First-principles data

compound	symmetry	case	theory	remark	result
isolated Sb adatom at a close-packed step edge of Ni(100)	-	-	transition-state theory on r²SCAN+rVV10 with RPBE's prefactor	this method missed its lab check on barriers; the prefactor is assumed, and may be tenfold off	exchange-mediated step-descent rate per path, 25 °C 5.7e-05 s⁻¹; exchange-mediated step-descent rate per path, 100 °C 0.13 s⁻¹; exchange-mediated step-descent rate per path, 250 °C 810 s⁻¹; exchange-mediated step-descent rate per path, 400 °C 100000 s⁻¹
the reaction Al(CH3)3* → Al(CH3)2* + CH3* on Al/Rh-terminated RhAl(110) precovered with 3.0 CH2CHCH2 per nm²	-	1.01 nm² cell	harmonic transition-state theory on RPBE//rev-vdW-DF2	the barrier may be too high, as the path starts above the reactants' lowest state; the saddle has no imaginary mode on a rigid slab; the layer rearranges into a higher form than its reference, and a lower one may exist	common logarithm of the rate constant of the back reaction in s⁻¹ per site, at 300 °C and unit coverages -1.5; decadic logarithm of the reactive sticking coefficient at 300 °C in the absence of blocking by the layer -17.8
cubic Y$_2$O$_3$	-	Si$_{\mathrm{Y}}$-F$_{\mathrm{O}}$ associate, charge-state-specific ground-state geometry	r²SCAN	the supercell may bias an open shell's anisotropy; not checked against measurements	(dE_f/dε_∥)_min over orientations, (001) biaxial strain, tension positive, q = -1, E$_F$ = E$_{VBM}$ -88 meV/%; maximum dE_f/dε over defect orientations for biaxial tensile strain in the (001) plane, q = -1, E$_F$ at the VBM -6 meV/%; minimum ∂E$_{form}$/∂ε over orientations, uniaxial tension along [110] with lateral relaxation, charge state -1, Fermi level at E$_v$ -71 meV/%; strain coefficient of the formation energy (tension positive) for uniaxial loading along [110] with free lateral relaxation, most positive over orientations, charge -1, Fermi level at E$_V$ 50 meV/%
decomposition of adsorbed NH$_2$ to adsorbed NH and adsorbed H on silicon-terminated HfSi(210) (indexed with b < c < a)	-	-	harmonic transition-state theory on r²SCAN+rVV10//rev-vdW-DF2	the same calculation in rev-vdW-DF2 missed its lab check on barriers	log10 of the forward rate constant in s⁻¹ at 200 °C 3.6; log10 of the forward rate constant in s⁻¹ at 300 °C 5.2; log10 of the forward rate constant in s⁻¹ at 400 °C 6.4; common logarithm of the rate constant of the back reaction in s⁻¹ per site, at 300 °C and unit coverages -0.6
Ni2Al3	P-3m1	Ir migration by the vacancy mechanism, on Al's site, paired with a vacancy of Al	RPBE on r²SCAN geometries	the same calculation in r2SCAN missed its lab check	diffusion activation energy at constant vacancy concentration 1.00 eV
tetragonal Nb$_4$N$_3$	I4/mmm	point defect Ge$_{\mathrm{N}}$, most stable of the symmetry-inequivalent sites	RPBE on r²SCAN geometries	not checked against measurements	solution energy of Ge relative to bulk Ge and N$_2$ 5.27 eV
cubic ScAl	Pm$\bar{3}$m	vacancy-mediated migration of gold, Al sublattice, paired with V_Al, rich limits at the elemental references or the onset of spontaneous vacancy formation, other compounds not considered	r²SCAN	this method missed its lab check; the whole cell distorts, so it may depend on the cell's size; an upper bound; diffusion in real samples may be far faster	Q with thermal equilibrium vacancies (Sc-rich limit) 3.02 eV; Q with thermal equilibrium vacancies (Al-rich limit) 4.00 eV
a-Ga$_2$O$_3$	-	O atom (bonded to 3 Ga; 3.66 Å from the defect) at an O vacancy (charge 0; the missing O was bonded to 3 Ga; nearest metals Ga at 2.1 Å, Ga at 2.1 Å, Ga at 2.3 Å, Ga at 3.0 Å and Ga at 3.2 Å)	LAK on r²SCAN geometries	such values missed their lab check; a learned potential made the glass	electric quadrupole coupling constant C_Q of the O-17 nucleus 5.21 MHz
2H-WSe$_2$	P6$_3$/mmc	point defect P$_{\mathrm{Se}}$, spin state with total moment 1 μB for defect charge 0 and 0 μB for defect charge -1	HSE	such values missed their lab check	full width at half maximum of the emission band at 0 K for electron capture at charge 0 0.07 eV; free-to-bound emission linewidth at 0 K (hole capture in charge state -1) 0.04 eV
SrTiO$_3$ (amorphous)	-	reaction Sr-O + H2 → Sr-H + H-O of one molecule with one Sr-O bond, a single bond of length 2.54 Å selected for low TS energy, target Sr bound to 7 O, departing O bound to 1 Ti plus 3 Sr at 100°, 104° and 146° from the bond	PBE0-D3(BJ) on r²SCAN+rVV10 geometries	a learned potential made the glass	calculated zone-centre energy gap of the cell prior to the molecule's arrival 5.65 eV; calculated HOMO–LUMO gap of the reactant-complex cell at Γ 5.66 eV
Si$_3$H$_8$(ads) → SiH$_3$SiHSiH$_3$(ads) + H(ads) on Mo$_3$Si(110) (Si termination, Si precoverage 8.9 nm⁻²)	-	A = 1.35 nm²	harmonic transition-state theory on r²SCAN+rVV10//rev-vdW-DF2	the same calculation in rev-vdW-DF2 missed its lab check on clean surfaces' barriers; the barrier may be too low, as DFT didn't follow the whole path	log10 of the forward rate constant in s⁻¹ at 200 °C 9.7; log10 of the forward rate constant in s⁻¹ at 300 °C 10.1; log10 of the forward rate constant in s⁻¹ at 400 °C 10.3; common logarithm of the rate constant of the back reaction in s⁻¹ per site, at 300 °C and unit coverages -0.5; log10 of the reactive sticking probability at 300 °C -1.8
amorphous In-Ga-Zn-O (In:Ga:Zn = 1:1:2)	-	Zn atom (bonded to 4 O; 2.52 Å from the defect) at an O vacancy holding two H (charge +2; as one H on metal and a hydroxyl; the missing O was bonded to 1 In, 1 Ga and 2 Zn; nearest metals Zn at 2.0 Å, Zn at 2.0 Å, In at 2.2 Å, Ga at 2.4 Å and Zn at 3.4 Å)	r²SCAN	such values missed their lab check; a learned potential made the glass	C_Q(⁶⁷Zn) 17.4 MHz; η$_Q$ 0.80
sinoite (Si$_2$N$_2$O)	-	point defect Ni$_{\mathrm{Si}}$, charge 0, spin 2, about C1 symmetry, nucleus: N with 2 Si at 1.69 Å and 1 Ni at 1.85 Å, 1.85 Å from the atom with the most spin	DD-PBE0 on HSE06 geometries	-	¹⁴N isotropic hyperfine coupling constant 10.2 MHz; dipolar hyperfine coupling T of ¹⁴N (A∥ = A$_{iso}$ + 2T) -1.76 MHz; ¹⁴N NQCC -1.27 MHz; Voronoi atomic spin population ρ 0.257 electrons
4H-SiC	-	V$_{\mathrm{C}}$-Ge$_{\mathrm{Si}}$ associate, Si_h–C_k site pair, total magnetization 1 μ_B (q = -1) and 0 μ_B (q = -2)	HSE	such values missed their lab check	free-to-bound emission linewidth at 0 K (hole capture in charge state -2) 0.34 eV
reaction Si2Cl6* → 2 SiCl3* on Ni/Si-terminated NiSi(111) precovered with 1.9 Me-amd per nm²	-	1.54 nm² cell, Me-amd: N,N'-dimethylacetamidinate	RPBE//rev-vdW-DF2	the search may have missed a lower arrangement of the layer; only an estimate, as no saddle converged; the reactant is unbound in this method, so this means little	forward barrier E$_a$,fwd, referenced to the adsorbed reactant 1.24 eV
3C-GaP	-	H$_{\mathrm{i}}$-V$_{\mathrm{P}}$ associate, charge -1, spin 1/2, about Cs symmetry, nucleus: Ga with 1 H at 2.29 Å and 3 P at 2.39 to 2.40 Å, with the most spin	DD-PBE0 on HSE06 geometries	the isotropic part lacks core polarization	isotropic hf interaction constant a of ⁶⁹Ga 2260 MHz; ⁶⁹Ga anisotropic hyperfine parameter b (A∥ = a + 2b) 68.2 MHz
AlN(0001) surface with three F atoms per four surface Al atoms	-	surface Al atom (bonded to F and 3 N; 1.7 Å below the adsorbate-free surface's top heavy atom) beside intact adsorbed acetic acid, adsorbate coverage of 1.00 per nm²	r²SCAN+rVV10	the slab has an unscreened polarization field; a bond of the surface opens	r(Al-F) 1.66 angstrom; shortest Al–N bond length 1.89 angstrom; largest bonded Al–N distance 1.92 angstrom
tetragonal PbTiO$_3$	P4mm	point defect Pd$_{\mathrm{Ti}}$, chemical potentials referenced to the elemental phases	HSE	a hybrid suits this metal reservoir poorly; not checked against measurements	defect formation enthalpy with the Fermi energy at midgap 8.85 eV; energetically most favorable charge state, Fermi level halfway between VBM and CBM -2 e; ΔE$_f$(q = 0) with the Fermi energy at the VBM 9.92 eV; ΔE$_f$(q = -1) with the Fermi energy at the VBM 10.81 eV; ΔE$_f$(q = -2) with the Fermi energy at the VBM 11.96 eV; ΔE$_f$(q = -3) with the Fermi energy at the VBM 14.03 eV
unmodified GaN (10$\bar{1}$0) surface	-	ordered monolayer of the thiol C7H8S (R-SH → RS* + H*, R = benzyl, H* on a surface anion), 3.04 molecules per square nanometre, with 1 in the computational cell	rev-vdW-DF2	not checked against measurements	energy of reaction per attached molecule starting from the unfunctionalised substrate and the gas (negative if downhill) -3.05 eV; areal reaction energy ΔE/A (uncoated surface and gas as reference, ΔE < 0 favorable) -9.3 eV/nm²
amorphous In-Ga-Zn oxide (In:Ga:Zn = 3:1:1)	-	In atom (bonded to 5 O; 3.74 Å from the defect) at interstitial H (charge +1; as a hydroxyl; nearest metals In at 2.5 Å, Ga at 2.6 Å, Zn at 2.6 Å, In at 2.6 Å and In at 2.7 Å)	HSE06 on r²SCAN geometries	such values missed their lab check, which had only other elements; a learned potential made the glass	¹¹⁵In quadrupolar coupling constant C_Q 354 MHz
a-In-Ga-O (cation ratio In:Ga = 1:2)	-	O atom (bonded to 3 Ga; 2.16 Å from the defect) at an O vacancy (charge +2; the missing O was bonded to 1 In and 2 Ga; nearest metals Ga at 1.7 Å, Ga at 2.0 Å, In at 2.5 Å, Ga at 3.0 Å and Ga at 3.0 Å)	r²SCAN	such values missed their lab check; a learned potential made the glass	electric quadrupole coupling constant C_Q of the O-17 nucleus 5.55 MHz; η$_Q$ 0.32
alpha-quartz SiO2	P3221	Hf on Si's site next to interstitial Li, charge 0, spin 1/2, about C2 symmetry, nucleus: Si with 4 O at 1.60 to 1.63 Å, 3.17 Å from the atom with the most spin, mean of 2 alike	PBEsol on HSE06 geometries	this charge is never the stable one	Voronoi atomic spin population ρ 0.006 electrons
baddeleyite-type HfO$_2$	-	V$_{\mathrm{O}}$-Lu$_{\mathrm{Hf}}$ associate, O site type: 3 × Hf at mean 2.08 Å, spin polarization 0 μB at q = +1 and 1 μB at q = 0, metastable minimum used for q = 0	HSE	from an extrapolated curve; such barriers missed their lab check, and real ones can be far lower	classical electron-capture energy barrier from the crossing of the configuration-coordinate curves, initial charge +1 0.04 eV
a shorted capacitor of wurtzite AlN (0001) between Pt(111) electrodes	-	8 cation planes thick, fcc Pt strained to fit the film, single domain, with 1/3 O added for each outermost cation at its top interface, at the top electrode	PBEsol with a finer k-mesh on r²SCAN+rVV10 geometries	the same calculation in r2SCAN+rVV10 missed its lab check; an electrode reconstructed; an interface reacted; includes any change in the interface's bonding	switching-induced shift of the electron injection barrier (P away from minus toward the electrode) 1.09 eV